Sc6Ru5Sb (space group Immm) by DFT-r2SCAN => states at the Fermi level 0.33 per eV per atom